Calculated properties

With r²SCAN+D4, we obtain for C3H5NSe2 (P-1) (on the lattice of C3H5NS2) a computed Eg (direct) of 2.332 eV.

Calculations on Mg2CdZnS4 (P3m1) (-1.2% biaxial strain in the (0001) plane) with DSH yield a computed Eg (direct) of 3.684 eV.

With B1WC, we obtain for C2H5O3Re (P21/c) (at 4.5 GPa) a computed Eg (direct) of 4.751 eV.

Calculations on NaTaF6 (Fm-3m) (+3% biaxial strain in the (111) plane) with DFT-r2SCAN yield a computed Eg (direct) of 6.986 eV.

With DFT-HSE06, we obtain for MgAlInSnO6 (R3) a computed Eg (direct) of 4.518 eV and a harmonic average of the effective mass of holes over crystal directions of 2.221 m₀.

With DFT-r2SCAN, we obtain for MgHg3S4 (R3m) (+4.5% biaxial strain in the (11-20) plane) (remark: doubtful: the gap is so narrow that the bands may be crossed or inverted) a computed Eg (direct) of 0.085 eV.

Calculations on TiNBr (R-3m) (+0.75% biaxial strain in the (0001) plane) with GW (G0W0 from HSE06) yield a computed Eg (direct) of 2.560 eV.

Calculations on LuBiO4 (P21/c) (+1% uniaxial strain along [001]) with DFT-HSE06 yield a computed Eg (direct) of 2.404 eV.